Formula, Symmetry, System, Method, Remark, Result
hafnium silicate (HfSiO4), "I41/amd, No. 141", "Ti at the Hf position neighboring a Si-site vacancy (Ti_Hf–V_Si), charge -1, spin 1/2, about C2v symmetry, nucleus: Ti with 6 O at 1.75 to 2.37 Å, part of the defect, 3.43 Å from the atom with the most spin", DD-PBE0 on HSE06 geometries, not checked against measurements, quadrupole coupling eQVzz/h of ⁴⁷Ti -21.6 MHz
gas-phase silylation Pt(MeCp)(CH3)3 + Si2Cl6 → Pt(SiCl3)(MeCp)(CH3)2 + SiCl3CH3, -, -, PW6B95-D3(BJ)//ωB97X-D3(BJ), not checked against measurements, reaction enthalpy at 298 K -172.3 kJ/mol